With r2SCAN on HSE06 geometries, we obtain for a H–P defect pair (H(i)–P(Si)) in zinc-blende SiGe (#216) (an ordered alloy, charge +1, spin 1/2, about C3v symmetry, nucleus: Ge with 4 Si at 2.39 to 2.40 Å, 3.62 Å from the atom with the most spin, mean of 3 alike) (remark: this charge is never the stable one; the isotropic part lacks core polarization) an isotropic ⁷³Ge hyperfine coupling a of -11.5 MHz and an axial ⁷³Ge hyperfine coupling b (A∥ = a + 2b) of -1.06 MHz.
Calculations on a single vacancy (VGe) in germanium (at the measured lattice, charge -3, spin 1/2, about C1 symmetry, nucleus: Ge with 3 Ge at 2.49 to 2.53 Å, with the most spin) with DFT-HSE06 (remark: probably depends on the cell's size; sensitive to the k-mesh; the isotropic part lacks core polarization) yield an isotropic ⁷³Ge hyperfine coupling a of -183 MHz and an axial ⁷³Ge hyperfine coupling b (A∥ = a + 2b) of -7.50 MHz.